Calculations on ZrO2:(Ba,Nb) in the polar Pca2₁ phase, on 3.12% and 6.25% of cation sites respectively (stress-free, one quasi-random Zr29Nb2BaO64 cell) with r2SCAN+rVV10 yield an average polar distortion amplitude per anion, measured from the fluorite positions of 0.292 Å.
With r2SCAN+rVV10, we obtain for polar orthorhombic (Pca21) HfO2 with Gd on 12.5% of the cation sites, Si on 6.25% of the cation sites and compensating vacancies on 3.12% of the O sites (stress-free, one quasi-random Hf26Gd4Si2O62 cell) (remark: the polar phase is strongly distorted) an average polar distortion amplitude per anion, measured from the fluorite positions of 0.194 Å.